DFT results

crystal  method  remark  result
isolated Ag atom on free-standing monolayer 1H-MoS2 with one ring bounded by three vacant S columns  HSE06+rVV10 on r²SCAN+rVV10 geometries  the same calculation in r2SCAN+rVV10 missed its lab check  E_bind at the most favourable binding site, free-atom reference, positive when bound 3.16 eV; relative energy of the permeation transition state (reference: isolated atom) -1.20 eV; energy at the most stable site relative to an adatom on the pristine sheet -2.44 eV; transition-state energy of through-layer migration, adatom on the pristine layer as reference -0.48 eV
one Cr atom on free-standing pristine monolayer h-BN, at 4% biaxial tension  HSE06+rVV10 on r²SCAN+rVV10 geometries  the same calculation in r2SCAN+rVV10 missed its lab check  E_bind at the most favourable binding site, free-atom reference, positive when bound 0.22 eV; relative energy of the permeation transition state (reference: isolated atom) 4.72 eV